First-principles data

At the DFT (PBEsol) level, Sn5 cluster adsorbed on Si(111) with 1 ML H (H to top Si atom ratio of 1:1) (lowest-lying isomer found, unreacted with the support) (remark: the same calculation in r2SCAN+rVV10 missed its lab check; includes a change of depth between the clusters; rests on an intact structure that is metastable against reacting with the surface) shows an energy to split into adsorbed clusters of 3 and 2 atoms of 3.06 eV.